DFT results

ordered Mg0.75Cd0.25Po (space group #215), temperature: 300 by r2SCAN+rVV10 → lattice thermal conductivity in its best direction at 300 K by the Boltzmann equation in r2SCAN 3.43 W/(m K), mean lattice thermal conductivity with one isotope of each element at 300 K by the Boltzmann equation in r2SCAN 3.44 W/(m K), share of the heat-carrying phonons' scattering that is by four-phonon collisions in r2SCAN with dispersion forces at 300 K 28 %, free path beyond which half of the heat is carried at 300 K by the Boltzmann equation in r2SCAN 123.7 nm, lattice thermal conductivity along a at 300 K by the Boltzmann equation in r2SCAN 3.43 W/(m K), lattice thermal conductivity along b at 300 K by the Boltzmann equation in r2SCAN 3.43 W/(m K)
RbSn3Sb3 (space group #36) by DFT-r2SCAN → lattice thermal conductivity in its best direction at 300 K by the Boltzmann equation in r2SCAN 1.25 W/(m K)
Cs5GeSbAs2 (space group Pnma) by DFT-r2SCAN → lattice thermal conductivity in its best direction at 300 K by the Boltzmann equation in r2SCAN 0.28 W/(m K)
Cu2CdP8 (space group #1) by r2SCAN+rVV10 → lattice thermal conductivity in its best direction at 300 K by the Boltzmann equation in r2SCAN 2.59 W/(m K)
Ca2Mg(CO3)3 (space group #165) by DFT-r2SCAN → lattice thermal conductivity in its best direction at 300 K by the Boltzmann equation in r2SCAN 3.29 W/(m K)
Cu6As4S9 (space group #4), temperature: 300 by r2SCAN+rVV10 → lattice thermal conductivity in its best direction at 300 K by the Boltzmann equation in r2SCAN 3.20 W/(m K), mean lattice thermal conductivity with one isotope of each element at 300 K by the Boltzmann equation in r2SCAN 3.05 W/(m K), share of the heat-carrying phonons' scattering that is by four-phonon collisions at 300 K by the Boltzmann equation in r2SCAN 11.1 %, free path beyond which half of the heat is carried at 300 K by the Boltzmann equation in r2SCAN 84.0 nm, lattice thermal conductivity along a at 300 K by the Boltzmann equation in r2SCAN 3.14 W/(m K), lattice thermal conductivity along b at 300 K by the Boltzmann equation in r2SCAN 3.13 W/(m K)
orthorhombic perovskite NaMgF3, temperature: 300 by DFT-r2SCAN → lattice thermal conductivity in its best direction at 300 K by the Boltzmann equation in r2SCAN 3.88 W/(m K), mean lattice thermal conductivity with one isotope of each element at 300 K by the Boltzmann equation in r2SCAN 3.80 W/(m K), share of the heat-carrying phonons' scattering that is by four-phonon collisions at 300 K by the Boltzmann equation in r2SCAN 20.0 %, free path beyond which half of the heat is carried at 300 K by the Boltzmann equation in r2SCAN 8.0 nm, lattice thermal conductivity along a at 300 K by the Boltzmann equation in r2SCAN 3.59 W/(m K), lattice thermal conductivity along b at 300 K by the Boltzmann equation in r2SCAN 3.84 W/(m K)
ThHfZr4Ge2O16 (space group P2), temperature: 300 by DFT-r2SCAN → lattice thermal conductivity in its best direction at 300 K by the Boltzmann equation in r2SCAN 2.87 W/(m K), mean lattice thermal conductivity with one isotope of each element at 300 K by the Boltzmann equation in r2SCAN 2.42 W/(m K), share of the heat-carrying phonons' scattering that is by four-phonon collisions at 300 K by the Boltzmann equation in r2SCAN 13.3 %, free path beyond which half of the heat is carried at 300 K by the Boltzmann equation in r2SCAN 4.9 nm, lattice thermal conductivity along a at 300 K by the Boltzmann equation in r2SCAN 2.87 W/(m K), lattice thermal conductivity along b at 300 K by the Boltzmann equation in r2SCAN 2.60 W/(m K)
In6MoO12 (space group #146) by DFT-r2SCAN → lattice thermal conductivity in its best direction at 300 K by the Boltzmann equation in r2SCAN 3.44 W/(m K)
ordered Sn0.25Ge0.25Si0.5 (space group #122), temperature: 300 by DFT-r2SCAN → lattice thermal conductivity in its best direction at 300 K by the Boltzmann equation in r2SCAN 57.12 W/(m K), mean lattice thermal conductivity with one isotope of each element at 300 K by the Boltzmann equation in r2SCAN 70.71 W/(m K), share of the heat-carrying phonons' scattering that is by four-phonon collisions at 300 K by the Boltzmann equation in r2SCAN 10.1 %, free path beyond which half of the heat is carried at 300 K by the Boltzmann equation in r2SCAN 664.8 nm, lattice thermal conductivity along a at 300 K by the Boltzmann equation in r2SCAN 57.12 W/(m K), lattice thermal conductivity along b at 300 K by the Boltzmann equation in r2SCAN 57.12 W/(m K)
YGa(BO3)2 (space group #148), temperature: 300, grain: 20 by DFT-r2SCAN → lattice thermal conductivity in its best direction at 300 K by the Boltzmann equation in r2SCAN 10.26 W/(m K), mean lattice thermal conductivity with one isotope of each element at 300 K by the Boltzmann equation in r2SCAN 10.15 W/(m K), share of the heat-carrying phonons' scattering that is by four-phonon collisions at 300 K by the Boltzmann equation in r2SCAN 3.9 %, free path beyond which half of the heat is carried at 300 K by the Boltzmann equation in r2SCAN 46.4 nm, lattice thermal conductivity along a at 300 K by the Boltzmann equation in r2SCAN 10.26 W/(m K), lattice thermal conductivity along b at 300 K by the Boltzmann equation in r2SCAN 10.26 W/(m K)
BeSiO3 (space group #167), temperature: 300, grain: 20 by DFT-r2SCAN → lattice thermal conductivity in its best direction at 300 K by the Boltzmann equation in r2SCAN 14.74 W/(m K), mean lattice thermal conductivity with one isotope of each element at 300 K by the Boltzmann equation in r2SCAN 13.83 W/(m K), share of the heat-carrying phonons' scattering that is by four-phonon collisions at 300 K by the Boltzmann equation in r2SCAN 15.7 %, free path beyond which half of the heat is carried at 300 K by the Boltzmann equation in r2SCAN 8.0 nm, lattice thermal conductivity along a at 300 K by the Boltzmann equation in r2SCAN 13.31 W/(m K), lattice thermal conductivity along b at 300 K by the Boltzmann equation in r2SCAN 13.31 W/(m K)
Mg2ZnN2 (space group #166), temperature: 300, grain: 20 by DFT-r2SCAN → lattice thermal conductivity in its best direction at 300 K by the Boltzmann equation in r2SCAN 45.45 W/(m K), mean lattice thermal conductivity with one isotope of each element at 300 K by the Boltzmann equation in r2SCAN 42.92 W/(m K), share of the heat-carrying phonons' scattering that is by four-phonon collisions at 300 K by the Boltzmann equation in r2SCAN 5.2 %, free path beyond which half of the heat is carried at 300 K by the Boltzmann equation in r2SCAN 123.9 nm, lattice thermal conductivity along a at 300 K by the Boltzmann equation in r2SCAN 34.99 W/(m K), lattice thermal conductivity along b at 300 K by the Boltzmann equation in r2SCAN 34.99 W/(m K)
3C-SiC (space group F-43m), temperature: 300, grain: 20 by r2SCAN+rVV10 → lattice thermal conductivity in its best direction at 300 K by the Boltzmann equation in r2SCAN 501.17 W/(m K), mean lattice thermal conductivity with one isotope of each element at 300 K by the Boltzmann equation in r2SCAN 585.14 W/(m K), share of the heat-carrying phonons' scattering that is by four-phonon collisions at 300 K by the Boltzmann equation in r2SCAN 1.4 %, free path beyond which half of the heat is carried at 300 K by the Boltzmann equation in r2SCAN 517.4 nm, lattice thermal conductivity along a at 300 K by the Boltzmann equation in r2SCAN 501.17 W/(m K), lattice thermal conductivity along b at 300 K by the Boltzmann equation in r2SCAN 501.17 W/(m K); vs expt.: thermal conductivity = 5 W/(cm K) (3C, 298 K)
As2Se3 (space group C2/m) by r2SCAN+rVV10 → lattice thermal conductivity in its best direction at 300 K by the Boltzmann equation in r2SCAN 2.41 W/(m K)
AlN (space group F-43m), temperature: 300, grain: 20 by r2SCAN+rVV10 → lattice thermal conductivity in its best direction at 300 K by the Boltzmann equation in r2SCAN 321.45 W/(m K), mean lattice thermal conductivity with one isotope of each element at 300 K by the Boltzmann equation in r2SCAN 321.81 W/(m K), share of the heat-carrying phonons' scattering that is by four-phonon collisions at 300 K by the Boltzmann equation in r2SCAN 2.0 %, free path beyond which half of the heat is carried at 300 K by the Boltzmann equation in r2SCAN 173.3 nm, lattice thermal conductivity along a at 300 K by the Boltzmann equation in r2SCAN 321.45 W/(m K), lattice thermal conductivity along b at 300 K by the Boltzmann equation in r2SCAN 321.45 W/(m K); vs expt.: AlN (P63mc): thermal conductivity = 170 W/(m K) (packaging ceramic)
ordered CdSb0.5As0.5 (space group #19), temperature: 300 by r2SCAN+rVV10 → lattice thermal conductivity in its best direction at 300 K by the Boltzmann equation in r2SCAN 1.10 W/(m K), mean lattice thermal conductivity with one isotope of each element at 300 K by the Boltzmann equation in r2SCAN 0.99 W/(m K), share of the heat-carrying phonons' scattering that is by four-phonon collisions at 300 K by the Boltzmann equation in r2SCAN 14.0 %, free path beyond which half of the heat is carried at 300 K by the Boltzmann equation in r2SCAN 53.5 nm, lattice thermal conductivity along a at 300 K by the Boltzmann equation in r2SCAN 0.90 W/(m K), lattice thermal conductivity along b at 300 K by the Boltzmann equation in r2SCAN 0.97 W/(m K)
CaPd3O6 (space group #65), temperature: 300 by DFT-r2SCAN → lattice thermal conductivity in its best direction at 300 K by the Boltzmann equation in r2SCAN 44.23 W/(m K), mean lattice thermal conductivity with one isotope of each element at 300 K by the Boltzmann equation in r2SCAN 42.34 W/(m K), share of the heat-carrying phonons' scattering that is by four-phonon collisions at 300 K by the Boltzmann equation in r2SCAN 5.1 %, free path beyond which half of the heat is carried at 300 K by the Boltzmann equation in r2SCAN 155.5 nm, lattice thermal conductivity along a at 300 K by the Boltzmann equation in r2SCAN 41.86 W/(m K), lattice thermal conductivity along b at 300 K by the Boltzmann equation in r2SCAN 35.03 W/(m K)
pyrochlore Y2Ge2O7, temperature: 300 by DFT-r2SCAN → lattice thermal conductivity in its best direction at 300 K by the Boltzmann equation in r2SCAN 7.69 W/(m K), mean lattice thermal conductivity with one isotope of each element at 300 K by the Boltzmann equation in r2SCAN 7.74 W/(m K), share of the heat-carrying phonons' scattering that is by four-phonon collisions at 300 K by the Boltzmann equation in r2SCAN 5.9 %, free path beyond which half of the heat is carried at 300 K by the Boltzmann equation in r2SCAN 47.1 nm, lattice thermal conductivity along a at 300 K by the Boltzmann equation in r2SCAN 7.69 W/(m K), lattice thermal conductivity along b at 300 K by the Boltzmann equation in r2SCAN 7.69 W/(m K)
La3In2Ga3O12 (space group #230) by DFT-r2SCAN → lattice thermal conductivity in its best direction at 300 K by the Boltzmann equation in r2SCAN 7.58 W/(m K)
NaF (space group #194), temperature: 300 by DFT-r2SCAN → lattice thermal conductivity in its best direction at 300 K by the Boltzmann equation in r2SCAN 9.12 W/(m K), mean lattice thermal conductivity with one isotope of each element at 300 K by the Boltzmann equation in r2SCAN 8.81 W/(m K), share of the heat-carrying phonons' scattering that is by four-phonon collisions at 300 K by the Boltzmann equation in r2SCAN 23.7 %, free path beyond which half of the heat is carried at 300 K by the Boltzmann equation in r2SCAN 9.9 nm, lattice thermal conductivity along a at 300 K by the Boltzmann equation in r2SCAN 9.12 W/(m K), lattice thermal conductivity along b at 300 K by the Boltzmann equation in r2SCAN 9.12 W/(m K); vs expt.: NaF (cubic, Fm-3m): thermal conductivity = 22 W/(m K) (single crystal, 250 K)
CdIn2GeN4 (space group Pc) by DFT-r2SCAN → lattice thermal conductivity in its best direction at 300 K by the Boltzmann equation in r2SCAN 32.81 W/(m K)
Zn2BiSb3 (space group P41), temperature: 300 by DFT-r2SCAN → lattice thermal conductivity in its best direction at 300 K by the Boltzmann equation in r2SCAN 4.75 W/(m K), mean lattice thermal conductivity with one isotope of each element at 300 K by the Boltzmann equation in r2SCAN 4.41 W/(m K), share of the heat-carrying phonons' scattering that is by four-phonon collisions at 300 K by the Boltzmann equation in r2SCAN 9.0 %, free path beyond which half of the heat is carried at 300 K by the Boltzmann equation in r2SCAN 196.7 nm, lattice thermal conductivity along a at 300 K by the Boltzmann equation in r2SCAN 4.75 W/(m K), lattice thermal conductivity along b at 300 K by the Boltzmann equation in r2SCAN 4.75 W/(m K)
Cs2ZnTe2 (space group #72), temperature: 300 by DFT-r2SCAN → lattice thermal conductivity in its best direction at 300 K by the Boltzmann equation in r2SCAN 1.23 W/(m K), mean lattice thermal conductivity with one isotope of each element at 300 K by the Boltzmann equation in r2SCAN 0.72 W/(m K), share of the heat-carrying phonons' scattering that is by four-phonon collisions at 300 K by the Boltzmann equation in r2SCAN 9.9 %, free path beyond which half of the heat is carried at 300 K by the Boltzmann equation in r2SCAN 18.4 nm, lattice thermal conductivity along a at 300 K by the Boltzmann equation in r2SCAN 0.54 W/(m K), lattice thermal conductivity along b at 300 K by the Boltzmann equation in r2SCAN 0.40 W/(m K)